{"formula": "SnIn2SrO6", "sg": "R-3, #148", "case": "-0.5% biaxial strain in the (0001) plane", "xc": "DFT-r2SCAN", "remark": "doubtful", "harmonic mean of the directional hole effective masses [m0]": 2.349}
{"formula": "Al6Zn2Zr3Hf", "sg": "R3m, #160", "xc": "DFT-r2SCAN", "ρ_calc [g/cc]": 6.019, "avg. NN distance r_NN [Å]": 2.760, "cell parameter a [Å]": 5.291, "c [Å]": 25.42, "average of the 16 shortest interatomic distances from the Zr site [Å]": 3.118}
{"formula": "Pb2ZnGe2O7", "sg": "P-421m", "case": "at 9 GPa", "xc": "DFT-HSE06", "computed minimum direct energy gap [eV]": 3.296, "median optical transition energy E_med [eV]": 8.968}
{"formula": "LuY3Te2SeS", "sg": "Pm, #6", "xc": "DFT-HSE06", "computed VBM–CBM gap [eV]": 0.00}
{"formula": "Cd2AsN3", "sg": "Cmc2_1, #36", "case": "on the lattice of Mg2AsN3", "xc": "DFT-HSE06", "computed VBM–CBM gap [eV]": 2.49}
{"formula": "InZr2Ge", "sg": "P4/mmm, #123", "xc": "DFT-PBEsol", "enthalpy of formation [eV atom⁻¹]": -0.52}
{"formula": "PBr2", "sg": "P-1, #2", "xc": "r²SCAN+D3(BJ)", "computed VBM–CBM gap [eV]": 2.24}
{"formula": "Ni2Pd4Cu3Sn3", "sg": "P3m1", "case": "at 6 GPa", "xc": "DFT-r2SCAN", "V/N [Å³ per atom]": 14.3}
{"formula": "VCu2NaS4", "sg": "P-42m, #111", "xc": "DFT (LDA)", "average electron effective mass [m0]": 2.77}
{"formula": "Cr5V3", "sg": "P4/mmm, #123", "xc": "DFT-r2SCAN", "enthalpy of formation [eV atom⁻¹]": 0.08}
{"formula": "Sr2NiO2Br2", "sg": "I4/mmm", "case": "spins ferromagnetic", "xc": "rev-vdW-DF2", "electronic DOS in a window of about ±0.4 eV centered on the Fermi energy [states/eV per atom]": 0.431, "spin polarization around the Fermi energy [%]": -46.60, "highest spin moment of any atom [μ_B]": 0.543}
{"formula": "AgAuO2", "sg": "R-3m, #166", "case": "on the lattice of ScAgO2", "xc": "DFT (LDA)", "electronic DOS in a window of about ±0.2 eV centered on the Fermi energy [states/eV per atom]": 0.800, "mean magnitude of the group velocity on the Fermi surface [10⁵ m/s]": 2.338}